Calculated properties

YTaO₄ (P2₁) ((010) biaxial strain, ε = +0.5%) was studied in DFT (PBE), where its elastic strain energy equals 0.391 meV/atom and its average in-plane normal stress (+ tensile, − compressive) equals 1.287 GPa.